SnNb₂S₆ (C2/m), isolated sheet, N = 2 layers / PBE+D3(BJ) / mean distance to the nearest neighbour 2.502 Å / height between the outermost atoms 9.343 Å / mean spacing of the layers 5.513 Å
PtNiSi2 (Pmn21) / WC / volume 14 Å³ per atom
ZrTiSe4 (P2/m), neutral Zr interstitial, under +2.4% of biaxial strain in the (100) plane, 24-atom cell / PBE+D3(BJ) / density of states within about 0.4 eV of the Fermi level 0.465 states/eV per atom
NiO (Fm-3m) / PBE (remark: doubtful) / lattice constant a 4.162 Å; vs measured: a = 4.18 Å (NaCl type, phase in directionally solidified NiO-Gd2O3 eutectic, X-ray diffraction)
Fe₃CoPdNi(0 1 0) surface (Amm2), 7.4 Å thick film / PBE / surface energy 2.1 J/m²
cubic Ba₂YTaO₆(1 1 0) surface, 6.0 Å thick film / PBE / ionization energy 5.0 eV
Al₃InN₄ (Pm3̄m), neutral Al-on-In antisite, 32-atom host supercell / PBE / theoretical widest gap near the Fermi level 2.006 eV / theoretical gap between filled and empty levels 2.006 eV
WMoS2Se2 (Cm), sheet, 3 layers / PBE+D3(BJ) (remark: doubtful) / ionization energy 5.0 eV
Ga₂AlAsSb₂ (P3m1), neutral Al-on-As antisite, 24-atom supercell, elemental reference states / PET-OMat-S (machine-learned potential) / formation energy 1.9 eV
GaAl₂P₂As (P3m1), neutral Cu at an interstitial site, 24-atom host supercell / PBEsol (remark: doubtful) / net spin moment of the cell 0.137 μB / largest spin moment on one atom 0.012 μB
PbAl₂O₄ (Ama2), Si substitutional on Al, sublattice concentration 1/12 / PBEsol / lattice constant a 8.503 Å / lattice constant b 9.185 Å / lattice constant c 5.055 Å / mean distance from the doped site to its 4 nearest neighbours 1.637 Å / change in volume per atom -0.584 %
Mo₄S₄SeTe₃ (Cm), Nb substitutional on Mo (next to 4 S and 2 Se), sublattice concentration 1/8 / PET-OMat-S+D3(BJ) (machine-learned potential) / substitution energy -0.9 eV
BiSb₃S₃Te₃ (Cm), isolated sheet, N = 2 layers / PBE+D3(BJ) / mean distance to the nearest neighbour 2.843 Å / height between the outermost atoms 16.84 Å / mean spacing of the layers 9.648 Å
WSiC₂ (P3m1), B substitutional on Si (site 1 of 3), 11.1% B doping / PBE / density of states within about 0.4 eV of the Fermi level 0.334 states/eV per atom
MoSeTe (P3̄m1) / LDA (remark: doubtful: it includes the strain energy of another functional's geometry) / formation energy -0.5 eV per atom
Ti2HfCN2 (I4/mmm) / PBEsol (remark: without LO-TO splitting) / highest zone-center phonon 650 cm⁻¹